Formula & Theory & Remark & Log10 of the compensating charge per cm³ \\
\hline
4H-SiC, doped with 10^18 cm⁻³ Al, grown at 1525 °C with anion share 1 & our DFT code (r2SCAN) & an upper limit & 12 \\
GaAs doped to 10^18.45 cm⁻³ with mercury, grown at 600 °C in 10^−1 bar of hydrogen with the anion chemical potential a fraction 0.45 of the way from the anion-poor to the anion-rich limit, and subsequently annealed at 550 °C & our DFT code (r2SCAN) & an upper limit & 12 \\
GaP doped to 10^17 cm⁻³ with zinc, grown at 500 °C in 10^−1 bar of hydrogen with the anion chemical potential a fraction 0.5 of the way from the anion-poor to the anion-rich limit, and subsequently annealed at 475 °C & HSE (33% exact exchange) defect energies in mass action & an upper limit & 12 \\
Si, doped with 10^19.1 cm⁻³ Ga, grown at 950 °C & HSE (25% exact exchange in Si, 33% in Ge) defect energies in mass action & an upper limit & 12 \\
Ga-doped GeSi (50% Si, [Ga] = 10^19.8 cm⁻³) grown at 600 °C & our DFT code (r2SCAN) & an upper limit & 12 \\
Ga-doped SiGe (25% Ge, [Ga] = 10^19.5 cm⁻³) grown at 900 °C & our DFT code (r2SCAN) & an upper limit & 12 \\
SnS, doped with 10^18.4 cm⁻³ Na, grown at 370 °C with anion share 1 & our DFT code (r2SCAN) & an upper limit & 12 \\
WS2, doped with 10^20.7 cm⁻³ Nb, grown at 650 °C with anion share 0.3 & VASP (PBEsol) & an upper limit & 12 \\
WS2:Sb (N_Sb = 10^18.5 cm⁻³, T_growth = 650 °C, anion share = 0.3) & VASP (PBEsol with hybrid band edges) & an upper limit & 12 \\
In-doped SiGe (5% Ge, [In] = 10^16.1 cm⁻³) grown at 580 °C & VASP (PBEsol) & an upper limit & 12 \\
SnSe:Li (N_Li = 10^19.62 cm⁻³, T_growth = 283 °C, anion share = 1) & our DFT code (r2SCAN) & an upper limit & 12 \\
Cu2O:Na (N_Na = 10^15 cm⁻³, T_growth = 780 °C, anion share = 0.5) & VASP (PBEsol with hybrid band edges) & - & 18.71 \\
B-doped Si with a doping level of 10^19.23 cm⁻³ and a growth temperature of 1100 °C & HSE with exchange set by host (25% Si, 33% Ge) & an upper limit & 12 \\
MoS2, doped with 10^18.5 cm⁻³ P and 10^16.6 cm⁻³ O, grown at 1100 °C with anion share 0.65 and 10^−4 bar of hydrogen, annealed at 600 °C & our DFT code (r2SCAN) & hydrogen from H2 or its compound with the anion, whichever gives it the lower chemical potential; an upper limit & 12 \\
ZnTe:P (N_P = 10^17.65 cm⁻³, T_growth = 450 °C, anion share = 0.35) & VASP (PBEsol) & an upper limit & 12 \\
WSe2:Nb (N_Nb = 10^17.1 cm⁻³, T_growth = 600 °C, anion share = 0.3) & VASP (PBEsol with hybrid band edges) & an upper limit & 12 \\